First-principles data

1. o-HfO2 (space group Pca2_1), magnesium on the hafnium site next to tantalum on the hafnium site, charge -2, spin 1/2, about C1 symmetry, nucleus: Mg with 6 O at 2.12 to 2.30 Å, part of the defect, 3.65 Å from the atom with the most spin: DD-PBE0 on HSE06 geometries (remark: the electron may be partly the host's own; the isotropic part lacks core polarization) isotropic ²⁵Mg hyperfine coupling a -0.24 MHz, axial ²⁵Mg hyperfine coupling b (A∥ = a + 2b) -0.09 MHz
2. MgO, mercury on the magnesium site, charge -1, spin 1/2, about Oh symmetry, nucleus: Mg with 6 O at 2.10 to 2.13 Å, 2.97 Å from the atom with the most spin, mean of 12 alike: r2SCAN on HSE06 geometries (remark: the isotropic part lacks core polarization) isotropic ²⁵Mg hyperfine coupling a -1.07 MHz, axial ²⁵Mg hyperfine coupling b (A∥ = a + 2b) -0.10 MHz
3. HfZrO4 (space group Pc), Mg on Hf's site next to W on Hf's site, polar orthorhombic phase, Hf and Zr in alternate (001) planes, charge +1, spin 1/2, about C1 symmetry, nucleus: Mg with 6 O at 2.03 to 2.38 Å, part of the defect, 2.1 Å from the atom with the most spin: DD-PBE0 on HSE06 geometries (remark: the isotropic part lacks core polarization) isotropic ²⁵Mg hyperfine coupling a 2.82 MHz, axial ²⁵Mg hyperfine coupling b (A∥ = a + 2b) -0.25 MHz
4. θ-Al2O3 (space group C2/m), magnesium on the aluminum site next to magnesium on the aluminum site, charge +1, spin 3/2, on the Al site with 4 O at a mean 1.77 Å and the Al site with 6 O at a mean 1.93 Å, about C1 symmetry, nucleus: Mg with 6 O at 1.96 to 2.12 Å, part of the defect, 2.06 Å from the atom with the most spin: r2SCAN on HSE06 geometries (remark: the isotropic part lacks core polarization) isotropic ²⁵Mg hyperfine coupling a 0.73 MHz, axial ²⁵Mg hyperfine coupling b (A∥ = a + 2b) -0.08 MHz
5. α-quartz GeO2 (space group P3121), Mg on Ge's site, charge -1, spin 1/2, about C2 symmetry, nucleus: Mg with 4 O at 1.87 to 1.97 Å, part of the defect, 1.96 Å from the atom with the most spin: r2SCAN on HSE06 geometries (remark: the isotropic part lacks core polarization) isotropic ²⁵Mg hyperfine coupling a 4.05 MHz, axial ²⁵Mg hyperfine coupling b (A∥ = a + 2b) 0.10 MHz
6. monoclinic Ga2O3, magnesium on the gallium site next to sulfur on the oxygen site, charge 0, spin 1/2, on the O site with 3 Ga at a mean 1.91 Å and the Ga site with 6 O at a mean 2.00 Å, about C1 symmetry, nucleus: Mg with 5 O at 1.97 to 2.14 Å and 1 S at 2.55 Å, part of the defect, 2.55 Å from the atom with the most spin: r2SCAN on HSE06 geometries (remark: this charge is never the stable one; the isotropic part lacks core polarization) isotropic ²⁵Mg hyperfine coupling a -1.32 MHz, axial ²⁵Mg hyperfine coupling b (A∥ = a + 2b) -0.90 MHz